* monoclinic HfO2, complex formed by In incorporated on the Hf sublattice and the Cu interstitial (In_Hf–Cu_i), charge -1, spin 1/2, about C1 symmetry, nucleus: Hf with 7 O at 2.08 to 2.30 Å and 1 Cu at 2.58 Å, 2.58 Å from the atom with the most spin: PBEsol on HSE06 geometries (remark: hardly checked against measurements for such a metal; this charge is never the stable one; the orbital term is left out, and may be large; the isotropic part lacks core polarization) isotropic hyperfine coupling constant of ¹⁷⁷Hf 27.9 MHz, ¹⁷⁷Hf dipolar HFC A_dip (A∥ = A_iso + 2A_dip) 8.04 MHz